Calculated properties

compound, space group, method, result
Ba2SnS4, P21/c, r2SCAN+rVV10, square root of the per-axis mean-square displacement (MSD) of Ba at 298 K 0.129 Å; square root of the per-axis mean-square displacement (MSD) of Sn at 298 K 0.111 Å; square root of the per-axis mean-square displacement (MSD) of S at 298 K 0.131 Å
rhombohedral gallium germanium telluride (GaGeTe), "R-3m, rhombohedral", r2SCAN+rVV10, square root of the per-axis mean-square displacement (MSD) of Ga at 298 K 0.118 Å; square root of the per-axis mean-square displacement (MSD) of Ge at 298 K 0.111 Å; square root of the per-axis mean-square displacement (MSD) of Te at 298 K 0.115 Å
orthorhombic ZnBe2S3, "Fdd2, orthorhombic", r²SCAN, square root of the per-axis mean-square displacement (MSD) of Zn at 298 K 0.089 Å; square root of the per-axis mean-square displacement (MSD) of Be at 298 K 0.089 Å; square root of the per-axis mean-square displacement (MSD) of S at 298 K 0.076 Å
orthorhombic PtSnSe, "Pca21, orthorhombic", r²SCAN, square root of the per-axis mean-square displacement (MSD) of Pt at 298 K 0.065 Å; square root of the per-axis mean-square displacement (MSD) of Sn at 298 K 0.071 Å; square root of the per-axis mean-square displacement (MSD) of Se at 298 K 0.070 Å
antifluorite magnesium methanide, -, r²SCAN, square root of the per-axis mean-square displacement (MSD) of Mg at 298 K 0.084 Å; square root of the per-axis mean-square displacement (MSD) of C at 298 K 0.072 Å
In3Te2Se, I4/mmm, r2SCAN+rVV10, square root of the per-axis mean-square displacement (MSD) of In at 298 K 0.128 Å; square root of the per-axis mean-square displacement (MSD) of Te at 298 K 0.107 Å; square root of the per-axis mean-square displacement (MSD) of Se at 298 K 0.127 Å
BeCdGe2P4, I-4, r²SCAN, square root of the per-axis mean-square displacement (MSD) of Be at 298 K 0.096 Å; square root of the per-axis mean-square displacement (MSD) of Cd at 298 K 0.097 Å; square root of the per-axis mean-square displacement (MSD) of Ge at 298 K 0.079 Å; square root of the per-axis mean-square displacement (MSD) of P at 298 K 0.081 Å
hexagonal Zr2NiP2, "P63/mmc, hexagonal", r²SCAN, square root of the per-axis mean-square displacement (MSD) of Zr at 298 K 0.066 Å; square root of the per-axis mean-square displacement (MSD) of Ni at 298 K 0.069 Å; square root of the per-axis mean-square displacement (MSD) of P at 298 K 0.065 Å
B2 nickel beryllide, -, r²SCAN, square root of the per-axis mean-square displacement (MSD) of Ni at 298 K 0.061 Å; square root of the per-axis mean-square displacement (MSD) of Be at 298 K 0.078 Å
rhombohedral Ag6AlF12, "R-3, rhombohedral", r²SCAN, square root of the per-axis mean-square displacement (MSD) of Ag at 298 K 0.126 Å; square root of the per-axis mean-square displacement (MSD) of Al at 298 K 0.107 Å; square root of the per-axis mean-square displacement (MSD) of F at 298 K 0.167 Å
tetragonal CuHg2AlSe4, "I-4, tetragonal", r2SCAN+rVV10, square root of the per-axis mean-square displacement (MSD) of Cu at 298 K 0.143 Å; square root of the per-axis mean-square displacement (MSD) of Hg at 298 K 0.171 Å; square root of the per-axis mean-square displacement (MSD) of Al at 298 K 0.107 Å; square root of the per-axis mean-square displacement (MSD) of Se at 298 K 0.119 Å
Na4Al3Ge3O12Br, P-43n, r²SCAN, square root of the per-axis mean-square displacement (MSD) of Na at 298 K 0.132 Å; square root of the per-axis mean-square displacement (MSD) of Al at 298 K 0.084 Å; square root of the per-axis mean-square displacement (MSD) of Ge at 298 K 0.082 Å; square root of the per-axis mean-square displacement (MSD) of O at 298 K 0.109 Å; square root of the per-axis mean-square displacement (MSD) of Br at 298 K 0.157 Å
monoclinic Ag2CuF6, "P21/c, monoclinic", r²SCAN, square root of the per-axis mean-square displacement (MSD) of Ag at 298 K 0.106 Å; square root of the per-axis mean-square displacement (MSD) of Cu at 298 K 0.098 Å; square root of the per-axis mean-square displacement (MSD) of F at 298 K 0.139 Å
orthorhombic BaSrAl4O8, "Imm2, orthorhombic", r²SCAN, square root of the per-axis mean-square displacement (MSD) of Ba at 298 K 0.099 Å; square root of the per-axis mean-square displacement (MSD) of Sr at 298 K 0.082 Å; square root of the per-axis mean-square displacement (MSD) of Al at 298 K 0.070 Å; square root of the per-axis mean-square displacement (MSD) of O at 298 K 0.093 Å
trirutile zinc tantalate, -, r²SCAN, square root of the per-axis mean-square displacement (MSD) of Zn at 298 K 0.086 Å; square root of the per-axis mean-square displacement (MSD) of Ta at 298 K 0.077 Å; square root of the per-axis mean-square displacement (MSD) of O at 298 K 0.076 Å
orthorhombic V3GaN, "Cmcm, orthorhombic", r²SCAN, square root of the per-axis mean-square displacement (MSD) of V at 298 K 0.068 Å; square root of the per-axis mean-square displacement (MSD) of Ga at 298 K 0.071 Å; square root of the per-axis mean-square displacement (MSD) of N at 298 K 0.066 Å